[GGA-PBEsol] AgCu2 in P-3m1, (11-20) surface, 6.7 Å film: vacuum work function = 4.4 eV
[GGA-PBEsol] Zr2TaC3 in Immm: average nearest-neighbor distance around Zr (CN = 6) = 2.310 Å
[r2SCAN+D3(BJ)] trigonal bismuth telluride iodide (BiTeI) in P3m1, 2D sheet, 3 ML: cleaving energy = 0.3 J/m^2
[GGA-PBE] monoclinic In4AlGaN6 in Cm, neutral interstitial N, 36-atom host supercell: maximum host-atom displacement = 0.607 Å
[GGA-PBE] cubic Ti8Mn4BeOs3 in Pm-3m: G_VRH = 68.91 GPa, Hill-averaged Young's modulus = 184.5 GPa, mixing energy relative to Ti2MnOs and Ti2MnBe in the Fm-3m structure = 21.98 meV per atom, Hill-averaged Poisson ratio = 0.339, polycrystalline longitudinal elastic wave velocity vl = 5.653 km s⁻¹, polycrystalline transverse sound velocity = 2.792 km s⁻¹
[revPBE] BaPbHfZrO6 in Pmmm (remark: doubtful): directionally averaged hole effective mass (harmonic mean) = 1.762 m₀
[PBE+D3(BJ)] monoclinic ordered YCI0.5Br0.5 in Cm: ΔEf = -1.2 eV per atom
[rev-vdW-DF2] Fe2PCl in P4mm, sheet, 2 layers: cleaving energy = 0.4 J/m^2